At the r2SCAN + SOC level, ZnInGaTeSe3 in P1, No. 1 shows a r2SCAN gap with the coupling of 1.47 eV. At the r2SCAN meta-GGA level, RbCdPdF6 in Imma, No. 74 shows a nearest neighbours (Pd–F) of 1.95 Å, a nearest neighbours (Cd–F) of 2.16 Å and a nearest neighbours (Rb–F) of 2.85 Å. At the r2SCAN meta-GGA level, La2RhAu3 in Pmm2 shows an interband ε2 (0.5 eV) of 61, an interband ε2 (0.75 eV) of 41, an interband ε2 (1 eV) of 26, an interband ε2 (1.25 eV) of 24, an interband ε2 (1.5 eV) of 21 and an interband ε2 (2 eV) of 16. At the r2SCAN meta-GGA level, Tb4ZrAl15 in R-3m, No. 166 shows a mean interband ε2 from 800 to 2500 nm of 44. According to r2SCAN meta-GGA, Cs2BeF4 in Pnma has a bulk modulus of 28 GPa. At the r2SCAN+rVV10 level, CsMg4SbP2 in P4/mmm shows an electron mass (in the ab plane) of 0.35 m_e and an electron mass (along c) of 0.38 m_e. At the r2SCAN meta-GGA level, Cu2Ag3Au3 in Immm, No. 71 shows a volume of 15.9 Å³/atom. At the HSE06 hybrid DFT level, C14H11N3S2 in P-1, No. 2 shows a theoretical band gap of 1.72 eV. According to r2SCAN meta-GGA, La2NiRh2 in Cmce, No. 64 has a permittivity at 633 nm (ε1) of 4.0 and a permittivity at 633 nm (ε2) of 25. At the r2SCAN+rVV10 level, K3SrCe2S6 in C2/m, No. 12 shows an elastic constant (C44) of 25.4 GPa, an elastic constant (C55) of 25.3 GPa, an elastic constant (C66) of 29.4 GPa, an elastic constant (C15) of -8.0 GPa, an elastic constant (C25) of 8.5 GPa and an elastic constant (C35) of 0.3 GPa. According to r2SCAN meta-GGA, FrGa(SO4)2 in P-3, No. 147 has an electrons per atom (filled shells, O 2p) of 4.9 and a band centre from the valence band top (filled shells, O 2p) of -2.73 eV. According to r2SCAN meta-GGA, ZnBeGe2N4 in I-4, No. 82 has a hole mass (in the ab plane) of 0.85 m_e and a hole mass (along c) of 1.1 m_e. According to r2SCAN meta-GGA, CdI in P-3m1, No. 164 has a r2SCAN gap without the coupling of 2.21 eV. At the r2SCAN meta-GGA level, ZnTi(BO3)2 in P21/c, No. 14 shows a mean electron effective mass of 9.30 m_e. According to HSE06 hybrid DFT, RbNiPdF6 in C2, No. 5 has a theoretical band gap of 2.82 eV. According to r2SCAN+rVV10, Sb8Te9 in R-3m, No. 166 has a states at the Fermi level of 0.011 per eV per atom. According to r2SCAN+rVV10, BaAu2Bi4 in P42/mnm, No. 136 has a nearest neighbours (Au–Bi) of 2.94 Å and a nearest neighbours (Ba–Au) of 3.66 Å. At the r2SCAN meta-GGA level, Sr2AuSi2 in C2/m, No. 12 shows a mean Bader basin volume (Sr) of 20.1 Å³, a mean Bader basin volume (Au) of 30.7 Å³ and a mean Bader basin volume (Si) of 28.9 Å³. At the r2SCAN meta-GGA level, Ta2Co5AlB2 in P4/mbm, No. 127 shows a nearest neighbours (Co–B) of 2.05 Å, a nearest neighbours (Co–Al) of 2.47 Å and a nearest neighbours (Ta–B) of 2.48 Å. At the r2SCAN meta-GGA level, CaCoIn5 in P4/mmm, No. 123 shows a bulk modulus of 57 GPa. At the r2SCAN+U level, Cu2Mg3(AsO4)3 in C2/c shows a mean Bader basin volume (Cu) of 14.5 Å³, a mean Bader basin volume (Mg) of 4.7 Å³, a mean Bader basin volume (As) of 7.3 Å³ and a mean Bader basin volume (O) of 14.3 Å³. According to HSE06 hybrid DFT, H2SeO3 in P212121, No. 19 has a theoretical least direct gap of 6.19 eV and a theoretical band gap with spin-orbit coupling of 5.98 eV. According to r2SCAN+rVV10, KNaVSe3 in C2/c, No. 15 has a mean electron effective mass of 3.00 m_e. At the r2SCAN meta-GGA level, Ti2Nb4Ge5 in Ibam, No. 72 shows a nearest neighbours (Nb–Ge) of 2.58 Å, a nearest neighbours (Ti–Ge) of 2.59 Å and a nearest neighbours (Ge–Ge) of 2.60 Å.